Crystal  Space group  Case  Method  Remark  Result
Bi3SbTe6  Pm  +4.5% biaxial strain in the (001) plane  MACE-MPA-0+D3(BJ) (machine-learned potential)  -  strain energy 19.74 meV/atom; mean in-plane normal stress in the tension-positive convention 1.992 GPa
WRu3O8 (tungsten ruthenium oxide)  P2/m  +4.5% biaxial strain in the (001) plane, other dimensions held  r2SCAN  -  strain energy 71.66 meV/atom; mean in-plane normal stress in the tension-positive convention 21.74 GPa
InBi intermetallic  Immm  -0.5% uniaxial strain along [100]  MACE-MPA-0 (machine-learned potential)  -  strain energy 0.115 meV/atom; axial stress under uniaxial loading (tensile positive) -0.244 GPa
defect chalcopyrite CdGa2Se4  -  +2% biaxial strain in the (110) plane  SevenNet-l3i5+D3(BJ) (machine-learned potential)  -  strain energy 4.318 meV/atom; mean in-plane normal stress in the tension-positive convention 1.344 GPa
CdSnO3  R32  +3% biaxial strain in the (0001) plane, other dimensions held  MACE-MPA-0 (machine-learned potential)  -  strain energy 24.96 meV/atom; mean in-plane normal stress in the tension-positive convention 9.314 GPa
SnWO5 (tin tungsten oxide)  Pm  +0.75% biaxial strain in the (010) plane  r2SCAN  -  strain energy 1.327 meV/atom; mean in-plane normal stress in the tension-positive convention 2.459 GPa
CuSnO2 (copper tin oxide)  P4mm  +3% uniaxial strain along [100]  LDA  doubtful  strain energy 5.752 meV/atom
AlB3N4  Pm  +5.4% shear strain between [100] and [010]  GFN1-xTB (tight binding)  -  strain energy 12.81 meV/atom; shear stress component 9.390 GPa
PbGeO3  Pm-3m  -1% uniaxial strain along [001]  SCAN  -  strain energy 0.937 meV/atom; axial stress under uniaxial loading (tensile positive) -2.514 GPa
AlAg  C2/m  +1% biaxial strain in the (100) plane  EAM (force field)  -  strain energy 1.582 meV/atom; mean in-plane normal stress in the tension-positive convention 1.461 GPa
PbSiGe2  Pmm2  +0.8% uniaxial strain along [100]  PET-MAD-S 1.6 (machine-learned potential)  -  strain energy 0.404 meV/atom; axial stress under uniaxial loading (tensile positive) 0.608 GPa
Bi5SbSeTe8  -  sheet, +0.75% uniaxial strain along a shortest lattice vector  MACE-MPA-0 (machine-learned potential)  -  strain energy 0.260 meV/atom; in-plane uniaxial stress (+ tensile, − compressive) 0.338 N/m
Cs3CoBr5 (cesium cobalt bromide)  I4/mcm  +2% biaxial strain in the (001) plane, other dimensions held  SevenNet-0 (machine-learned potential)  -  strain energy 1.935 meV/atom; mean in-plane normal stress in the tension-positive convention 0.340 GPa
Bi2RuFeO6 (bismuth ruthenium iron oxide)  R3  +1% biaxial strain in the (0001) plane  PBE  doubtful  strain energy 1.662 meV/atom; mean in-plane normal stress in the tension-positive convention 2.103 GPa
Sn3Ge  P-4m2  -2.4% biaxial strain in the (001) plane  GFN1-xTB (tight binding)  -  strain energy 7.115 meV/atom; mean in-plane normal stress in the tension-positive convention -1.559 GPa
ordered MoS1.5Te0.5  P-6m2  +2% biaxial strain in the (0001) plane, other dimensions held  PBE+D3(BJ)  -  strain energy 10.64 meV/atom; mean in-plane normal stress in the tension-positive convention 4.643 GPa
Pb3Ti2SnO9 (lead titanium tin oxide)  P4mm  -1.5% biaxial strain in the (001) plane  PBEsol  -  strain energy 0.754 meV/atom; mean in-plane normal stress in the tension-positive convention -0.651 GPa
WSeTe  -  sheet, +2.4% biaxial strain in its plane  PBE  -  strain energy 13.92 meV/atom; average in-plane stress σ_2D (+ tensile, − compressive) 2.643 N/m
ordered Sn0.5Ge0.5  Imm2  +2% biaxial strain in the (010) plane, other dimensions held  PBE  -  strain energy 7.292 meV/atom; mean in-plane normal stress in the tension-positive convention 1.840 GPa
cubic CsO4Cl  F-43m  -1% uniaxial strain along [110]  MACE-MPA-0+D3(BJ) (machine-learned potential)  -  strain energy 0.071 meV/atom; axial stress under uniaxial loading (tensile positive) -0.105 GPa
ordered Ta1.5Nb1.5Ga  Pmm2  -3% uniaxial strain along [100], other dimensions held  PET-OMAD-S (machine-learned potential)  -  strain energy 15.60 meV/atom; axial stress under uniaxial loading (tensile positive) -10.36 GPa
MgHgSe2  P3m1  -2.25% uniaxial strain along [1-100], other dimensions held  PBEsol  -  strain energy 3.130 meV/atom; axial stress under uniaxial loading (tensile positive) -1.593 GPa
ordered BaZr0.5Ti0.5O3  Pmm2  +3% biaxial strain in the (001) plane, other dimensions held  WC  -  strain energy 28.43 meV/atom; mean in-plane normal stress in the tension-positive convention 10.06 GPa
SbGaNP  Pm  +0.75% uniaxial strain along [001]  MACE-MPA-0 (machine-learned potential)  -  strain energy 0.137 meV/atom; axial stress under uniaxial loading (tensile positive) 0.320 GPa
orthorhombic Ca2Si  Pnma  +5.4% shear strain between [100] and [010]  r2SCAN  -  strain energy 8.912 meV/atom; shear stress component 1.917 GPa
ordered Ge0.125Si0.875C  P3m1  -2.25% uniaxial strain along [0001], other dimensions held  PET-OMat-S (machine-learned potential)  -  strain energy 9.139 meV/atom; axial stress under uniaxial loading (tensile positive) -12.32 GPa
ordered Mg0.5Zn0.5O  Pmc2_1  +2% uniaxial strain along [100]  PET-OMat-S+D3(BJ) (machine-learned potential)  -  strain energy 1.652 meV/atom; axial stress under uniaxial loading (tensile positive) 2.205 GPa
Zn6SeS2Te3  P31m  +1.6% biaxial strain in the (0001) plane, other dimensions held  PET-OMat-S (machine-learned potential)  -  strain energy 4.801 meV/atom; mean in-plane normal stress in the tension-positive convention 1.811 GPa
ScBi2GaO6 (scandium bismuth gallium oxide)  R-3  -2% biaxial strain in the (0001) plane  PBEsol  -  strain energy 10.79 meV/atom; mean in-plane normal stress in the tension-positive convention -6.845 GPa
L10 NiCu  P4/mmm  +1% uniaxial strain along [110]  PET-OMat-S (machine-learned potential)  -  strain energy 0.371 meV/atom; axial stress under uniaxial loading (tensile positive) 1.056 GPa
ordered CdS0.25Se0.75  Cm  +3% uniaxial strain along [010], other dimensions held  Stillinger-Weber (force field)  -  strain energy 7.392 meV/atom; axial stress under uniaxial loading (tensile positive) 2.867 GPa
ordered W0.25Mo0.75S2  Pmm2  +2% biaxial strain in the (010) plane, other dimensions held  PET-OMAD-S+D3(BJ) (machine-learned potential)  -  strain energy 12.34 meV/atom; mean in-plane normal stress in the tension-positive convention 5.790 GPa